* intermediate of the gas-phase ligand exchange Co(Me-amd)2 + AlCl3 → Co(Me-amd)Cl + Al(Me-amd)Cl2, quartet, with both the old and the new bonds; Me-amd: N,N'-dimethylacetamidinate: ωB97X-D3(BJ) r(Co–N) of the scissile bond 2.02 Å, Mayer bond index of the Co-N bond that the reaction cleaves 0.55, r(Al–Cl) of the scissile bond 2.17 Å, Mayer bond index of the Al-Cl bond that the reaction cleaves 0.91, distance between the Co and Cl atoms that become bonded in the reaction 2.52 Å, Co-Cl Mayer bond order (bond formed by the reaction) 0.33
* gas-phase protolysis Co(Me-amd)2 + HCOOH → Co(Me-amd)(HCOO) + HMe-amd, HMe-amd: N,N'-dimethylacetamidine, Me-amd: N,N'-dimethylacetamidinate: ωB97X-D3(BJ) r(Co–N) of the reacting bond in the first reactant 2.03 Å, Mayer bond order of the first reactant's reacting cobalt–nitrogen bond 1.08, Hirshfeld charge of Co in the first reactant 0.37 e, length of the reacting H–O bond in the second reactant 0.97 Å, Mayer bond order of the second reactant's reacting hydrogen–oxygen bond 0.95